Calculated properties

bare W(110) slab, bis(cyclopentadienyl)dihydridomolybdenum adsorbed on a full inhibitor layer of butanethiol (bound by BuSH → C4H9S* + ½ H2; 6.1 per nm²), 1.48 nm² surface unit cell
functional: r2SCAN+rVV10
closest-contact distance r_min from adsorbate H to inhibitor H: 2.17 angstrom
Mo height of the precursor above the pristine layer's top heavy atom: 4.0 angstrom
net Bader charge of the adsorbed molecule: 0.00 e

TiN(100) (clean surface), reaction AlH3(NMe3) → AlH2(NMe3)* + H* (AlH3(NMe3) = trihydrido(trimethylamine)aluminium), supercell area 1.16 nm², p_gas = 10 Pa
functional: transition-state theory on r2SCAN+rVV10
remark: this method missed its lab check on sticking probabilities; its electronic state is in doubt; with estimated vibrations
log10 of the prefactor of the reaction from the adsorbed state in s⁻¹ at 250 °C: 13.9
base-10 logarithm of the unimolecular rate constant from the adsorbed state in s⁻¹ at 250 °C: 0.3

bare Ru(0001) slab, reaction [C6H4FN]H* + Ru(EtCp)2 → [C6H4FN]Ru(EtCp)* + EtCpH (Ru(EtCp)2 = bis(ethylcyclopentadienyl)ruthenium) at a full inhibitor layer of FC6H4NH2 (bound by FC6H4NH2 → C6H5NF* + ½ H2; 2.5 per nm²), supercell area 1.57 nm², p_gas = 10 Pa
functional: transition-state theory on optB88-vdW//r2SCAN+rVV10
remark: not checked against measurements; with estimated vibrations
base-10 logarithm of the unimolecular rate constant from the adsorbed state in s⁻¹ at 250 °C: -8.3

OH-covered m-HfO2(-111) (terminal hydroxyls: 2.3 nm⁻², bridging hydroxyls: 2.3 nm⁻²), reaction O-H* + Hf(NMe2)4 → O-Hf(NMe2)3* + HNMe2 (Hf(NMe2)4 = tetrakis(dimethylamido)hafnium) at a full inhibitor layer of (dimethylamino)trimethylsilane (bound by SiMe3(NMe2) + H* → SiC3H9* + C2H7N; 3.1 per nm²), supercell area 1.31 nm², p_gas = 10 Pa
functional: transition-state theory on ωB97M-V//r2SCAN+rVV10
remark: not checked against measurements; from a constrained structure, not a true saddle; the final products' energy is unknown; with estimated vibrations
log10(net TOF / s⁻¹) at 150 °C, without competing reactions: -53.1
log10(net TOF / s⁻¹) at 250 °C, without competing reactions: -44.6
log10(net TOF / s⁻¹) at 350 °C, without competing reactions: -38.8

bare Cu(111) slab, reaction Ru(EtCp)2 → Ru(EtCp)* + EtCp* (Ru(EtCp)2 = bis(ethylcyclopentadienyl)ruthenium) at a full inhibitor layer of 1-hexene (bound by BuCHCH2 → C6H11* + ½ H2; 2.7 per nm²), less one molecule per cell,, supercell area 1.48 nm², p_gas = 10 Pa
functional: transition-state theory on optB88-vdW//r2SCAN+rVV10
remark: not checked against measurements; from a constrained structure, not a true saddle; the inhibitors move aside, over an unknown barrier; the product can fall back, so it assumes a further step that takes 1 s; with estimated vibrations
log10(net TOF / s⁻¹) at 150 °C, without competing reactions: -21.8
log10(net TOF / s⁻¹) at 250 °C, without competing reactions: -18.9
log10(net TOF / s⁻¹) at 350 °C, without competing reactions: -17.9

amorphous SiO2 with 4.1 OH per nm², trihydrido(trimethylamine)aluminium adsorbed, 1.45 nm² cell
functional: HSE06-D3(BJ)//r2SCAN+rVV10
remark: not checked against measurements; one patch of a glass that a learned potential made; the slab has a lower form
molecular adsorption energy (negative if bound): -1.29 eV

amorphous Si3N4 with surface densities of 4.3 NH2 and 4.3 NH per nm², reaction N-H* + Ru(EtCp)2 → N-Ru(EtCp)* + EtCpH (Ru(EtCp)2 = bis(ethylcyclopentadienyl)ruthenium) at a full inhibitor layer of 1,2-ethanedithiol (bound by ethanedithiol + NH2* → C2H5S2* + NH3; 3.4 per nm²), 1.16 nm² surface unit cell
functional: r2SCAN+rVV10
remark: not checked against measurements; an unconfirmed saddle; crowded by its periodic images; its edge-sharing tetrahedra may be unusually reactive; one patch of a glass that a learned potential made; the reference layer relaxed to a lower form; the slab has a lower form
activation energy from the adsorbed state: 3.48 eV